DFT results

## ZnGaON (space group No. 29)
DFT-r2SCAN results
electron Fröhlich coupling constant: 0.613
binding energy of the electron polaron: 47 meV
polaron mass for electrons: 0.21 m_e
valence-band Fröhlich constant: 1.51
binding energy of the hole polaron: 117 meV
effective LO phonon energy ħω_LO: 76 meV

## lanthanum erbium oxide LaErO₃ (space group No. 62)
DFT-r2SCAN results
electron Fröhlich coupling constant: 5.41
binding energy of the electron polaron: 341 meV
effective LO phonon energy ħω_LO: 58 meV

## Zn₂GaO₂N (space group No. 36)
DFT-r2SCAN results
electron Fröhlich coupling constant: 0.662
binding energy of the electron polaron: 48 meV
polaron mass for electrons: 0.21 m_e
valence-band Fröhlich constant: 2.07
binding energy of the hole polaron: 153 meV
hole polaron effective mass: 2.8 m_e

## Na₅Tb₄Si₄O₁₆F (space group No. 82)
DFT-r2SCAN results
electron Fröhlich coupling constant: 2.86
binding energy of the electron polaron: 167 meV
polaron mass for electrons: 0.91 m_e
valence-band Fröhlich constant: 10.8
effective LO phonon energy ħω_LO: 56 meV

## Sn₂B₂O₅ (space group No. 1)
DFT-r2SCAN results
electron Fröhlich coupling constant: 3.24
binding energy of the electron polaron: 171 meV
polaron mass for electrons: 2.7 m_e
valence-band Fröhlich constant: 5.98
effective LO phonon energy ħω_LO: 51 meV

## Ba2Ca2BiPO (space group I4mm)
r2SCAN+rVV10 and r2SCAN results
electron Fröhlich coupling constant: 0.884
binding energy of the electron polaron: 24 meV
polaron mass for electrons: 0.24 m_e
valence-band Fröhlich constant: 1.12
binding energy of the hole polaron: 31 meV
hole polaron effective mass: 0.41 m_e

## Ba₂Zn₂As₂O (space group No. 194)
DFT-r2SCAN results
electron Fröhlich coupling constant: 0.348
binding energy of the electron polaron: 10 meV
polaron mass for electrons: 0.080 m_e
valence-band Fröhlich constant: 0.677
binding energy of the hole polaron: 20 meV
hole polaron effective mass: 0.46 m_e

## copper beryllium gallium telluride CuBe₂GaTe₄ (space group No. 121)
r2SCAN+rVV10 and r2SCAN results
electron Fröhlich coupling constant: 0.207
binding energy of the electron polaron: 7.6 meV
polaron mass for electrons: 0.35 m_e
valence-band Fröhlich constant: 0.223
binding energy of the hole polaron: 8.2 meV
hole polaron effective mass: 0.37 m_e

## zirconium titanate (space group No. 88)
DFT-r2SCAN results
electron Fröhlich coupling constant: 4.25
binding energy of the electron polaron: 337 meV
valence-band Fröhlich constant: 2.95
binding energy of the hole polaron: 231 meV
hole polaron effective mass: 3.8 m_e
effective LO phonon energy ħω_LO: 75 meV

## ScInO3 (space group P63/mmc)
DFT-r2SCAN results
electron Fröhlich coupling constant: 1.33
binding energy of the electron polaron: 95 meV
polaron mass for electrons: 0.41 m_e
effective LO phonon energy ħω_LO: 71 meV

## hafnium iron ruthenium silicide HfFeRuSi (space group No. 216)
DFT-r2SCAN results
electron Fröhlich coupling constant: 0.399
binding energy of the electron polaron: 16 meV
valence-band Fröhlich constant: 0.188
binding energy of the hole polaron: 7.7 meV
hole polaron effective mass: 0.30 m_e
effective LO phonon energy ħω_LO: 41 meV

## BaAuSeF (space group Cmme)
DFT-r2SCAN results
electron Fröhlich coupling constant: 1.94
binding energy of the electron polaron: 49 meV
polaron mass for electrons: 0.76 m_e
valence-band Fröhlich constant: 1.98
binding energy of the hole polaron: 50 meV
hole polaron effective mass: 0.74 m_e

## lithium antimonate (space group No. 52)
DFT-r2SCAN results
electron Fröhlich coupling constant: 1.91
binding energy of the electron polaron: 135 meV
polaron mass for electrons: 0.63 m_e
valence-band Fröhlich constant: 4.99
binding energy of the hole polaron: 369 meV
effective LO phonon energy ħω_LO: 69 meV

## YBO2Se (space group Cmc21)
DFT-r2SCAN results
electron Fröhlich coupling constant: 3.26
binding energy of the electron polaron: 146 meV
polaron mass for electrons: 2.7 m_e
valence-band Fröhlich constant: 2.86
binding energy of the hole polaron: 134 meV
effective LO phonon energy ħω_LO: 43 meV

## Rb2U3O8(TeO3)2 (space group P-1)
DFT-r2SCAN results
electron Fröhlich coupling constant: 23.3
valence-band Fröhlich constant: 8.13
effective LO phonon energy ħω_LO: 38 meV

## dolomite-type barium titanium borate (space group No. 148)
DFT-r2SCAN results
electron Fröhlich coupling constant: 5.97
valence-band Fröhlich constant: 5.24
binding energy of the hole polaron: 364 meV
effective LO phonon energy ħω_LO: 69 meV

## Sr2ZnSnS5 (space group Cmc21)
DFT-r2SCAN results
electron Fröhlich coupling constant: 1.42
binding energy of the electron polaron: 38 meV
polaron mass for electrons: 0.36 m_e
valence-band Fröhlich constant: 2.17
binding energy of the hole polaron: 62 meV
hole polaron effective mass: 1.1 m_e

## Ba₂Te₃O₈ (space group No. 15)
r2SCAN+rVV10 and r2SCAN results
electron Fröhlich coupling constant: 7.01
effective LO phonon energy ħω_LO: 41 meV

## tantalum vanadium oxide TaVO₅ (space group No. 85)
DFT-r2SCAN results
electron Fröhlich coupling constant: 2.34
binding energy of the electron polaron: 194 meV
polaron mass for electrons: 2.0 m_e
valence-band Fröhlich constant: 3.32
binding energy of the hole polaron: 283 meV
effective LO phonon energy ħω_LO: 81 meV

## NaSi₃BO₈ (space group No. 2)
DFT-r2SCAN results
electron Fröhlich coupling constant: 2.37
binding energy of the electron polaron: 190 meV
polaron mass for electrons: 0.82 m_e
valence-band Fröhlich constant: 11.1
effective LO phonon energy ħω_LO: 78 meV

## Ba2SnS4 (space group Ama2)
r2SCAN+rVV10 and r2SCAN results
electron Fröhlich coupling constant: 2.13
binding energy of the electron polaron: 56 meV
polaron mass for electrons: 0.85 m_e
valence-band Fröhlich constant: 2.93
binding energy of the hole polaron: 78 meV
hole polaron effective mass: 2.2 m_e

## lanthanum silver telluride LaAgTe₂ (space group No. 14)
r2SCAN+rVV10 and r2SCAN results
electron Fröhlich coupling constant: 0.694
binding energy of the electron polaron: 13 meV
polaron mass for electrons: 0.37 m_e
valence-band Fröhlich constant: 0.725
binding energy of the hole polaron: 13 meV
hole polaron effective mass: 0.35 m_e

## chalcopyrite BeSnAs2 (space group I-42d)
DFT-r2SCAN results
electron Fröhlich coupling constant: 0.164
binding energy of the electron polaron: 4.9 meV
polaron mass for electrons: 0.32 m_e
valence-band Fröhlich constant: 0.144
binding energy of the hole polaron: 4.4 meV
hole polaron effective mass: 0.27 m_e

## BaSrSeS (space group No. 160)
r2SCAN+rVV10 and r2SCAN results
electron Fröhlich coupling constant: 1.92
binding energy of the electron polaron: 56 meV
polaron mass for electrons: 0.63 m_e
valence-band Fröhlich constant: 2.52
binding energy of the hole polaron: 74 meV
hole polaron effective mass: 1.4 m_e